DFT results

- cyclo[CH(SiH3)CHCHCHCH] adsorbed on Si-terminated CoSi2(111): rev-vdW-DF2 (remark: this method missed its lab check) surface binding energy of the adsorbate, Eb (negative if bound) -0.79 eV, formation energy (gas-phase references: SiH4, CH4, H2) 5.20 eV
- benzene adsorbed on Si(100)-(2×1), with one H on each dimer atom, adsorbed without dissociation, 0.85/nm²: RPBE-D3//r²SCAN+rVV10 (remark: not checked against measurements) adsorption energy, negative when adsorption is favourable -0.29 eV
- MoOCl4 precursor or reactant on a fluorinated monoclinic HfO2(-111) surface with 18.3 fluorine atoms per nm², adsorbed without dissociation, 0.76/nm²: HSE06-D3//r²SCAN+rVV10 (remark: not checked against measurements; the surface is metastable, as it has a lower form) adsorption energy, negative when adsorption is favourable -0.92 eV
- Si2H6 adsorbate on Si-terminated TaSi2(10-12) bearing 6.5 I atoms nm⁻², A = 1.53 nm²: RPBE//rev-vdW-DF2 (remark: the same calculation in rev-vdW-DF2 missed its lab check on clean surfaces; the surface itself rearranges; an adsorbed state may be short-lived; the search may have missed a lower arrangement of the layer) surface binding energy of the adsorbate, Eb (negative if bound) 0.15 eV
- MoOI2 on the (110) surface of molybdenum: rev-vdW-DF2 (remark: this method missed its lab check; some starts fell apart, so it may be short-lived) surface binding energy of the adsorbate, Eb (negative if bound) -6.25 eV, ΔE_form (ref. Mo(s), HI(g), H2O(g), H2(g)) -5.30 eV
- NbCl5 on clean monoclinic ZrO2(-111), adsorbed without dissociation, 0.75/nm²: RPBE-D3//r²SCAN+rVV10 (remark: not checked against measurements) adsorption energy, negative when adsorption is favourable -2.76 eV
- AlMe2Cl adsorbed on amorphous Al2O3 with 7.2 F per nm², coverage 0.90 per nm², intact: RPA+rSE@PBEsol//r²SCAN+rVV10 (remark: not checked against measurements; one small patch, and a learned potential made the glass; counts from the monomer, though the vapour can be largely dimers; the surface is metastable, as it has a lower form; a bond of the surface opens) adsorption energy, negative when adsorption is favourable -1.85 eV
- SiMe4 adsorbed on fluorinated β-Ga2O3(010), with 2.9 terminal F and 8.7 bridging F per nm², adsorbed without dissociation, 0.73/nm²: r²SCAN+rVV10 (remark: not checked against measurements; the surface is metastable, as it has a lower form; a bond of the surface opens) adsorption energy, negative when adsorption is favourable -0.84 eV
- MeOH adsorbed on Ge(100)-(2×1), with one H on each dimer atom, coverage 0.78 per nm², intact: r²SCAN+rVV10 (remark: not checked against measurements) adsorption energy, negative when adsorption is favourable -0.31 eV
- Ir(acac)(CO)2 adsorbed on Ir(111) precovered with 5.6 CO per nm², 1.61 nm² cell, acac: acetylacetonate: rev-vdW-DF2 (remark: this method missed its lab check on clean surfaces) surface binding energy of the adsorbate, Eb (negative if bound) -2.10 eV, adsorption energy relative to that on the clean surface (positive = destabilized) 0.89 eV
- HfCp2Me2 adsorbed on bare monoclinic WO3(001), adsorbed without dissociation, 0.92/nm²: rev-vdW-DF2//r²SCAN+rVV10 (remark: not checked against measurements; at best metastable, as a reacted form is lower in r2SCAN+rVV10) adsorption energy, negative when adsorption is favourable -0.91 eV
- HMe-amd adsorbed on Al/Co-terminated CoAl(110), HMe-amd: N,N'-dimethylacetamidine: RPBE//rev-vdW-DF2 (remark: the same calculation in rev-vdW-DF2 missed its lab check) surface binding energy of the adsorbate, Eb (negative if bound) -0.22 eV, formation energy (gas-phase references: CH4, NH3, H2) 5.10 eV
- ZnEt2 adsorbed on a free sheet of graphene, adsorbed without dissociation, 0.77/nm²: rev-vdW-DF2//r²SCAN+rVV10 (remark: not checked against measurements) adsorption energy, negative when adsorption is favourable -0.47 eV
- H2O2 on the pristine trigonal α-quartz SiO2 (0001) surface closed by siloxane bridges, adsorbed without dissociation, 0.70/nm²: ωB97M-V//r²SCAN+rVV10 (remark: not checked against measurements) adsorption energy, negative when adsorption is favourable -0.29 eV
- HfCl4 on a-Si3N4 with 4.3 F and 4.3 NH per nm², adsorbed without dissociation, 0.86/nm²: RPBE-D3//r²SCAN+rVV10 (remark: not checked against measurements; one small patch, and a learned potential made the glass; the surface is metastable, as it has a lower form) adsorption energy, negative when adsorption is favourable -0.86 eV
- atomic Cl adsorbed on Al-terminated θ-CuAl2(001) precovered with 13.7 O per nm², 1.46 nm² cell: rev-vdW-DF2 (remark: this method missed its lab check on clean surfaces; the surface itself rearranges; the layer rearranges into a lower form than its reference; the layer has a lower arrangement that the search missed; may include a further rebuilding of the surface) surface binding energy of the adsorbate, Eb (negative if bound) -4.50 eV, adsorption energy relative to that on the clean surface (positive = destabilized) -0.60 eV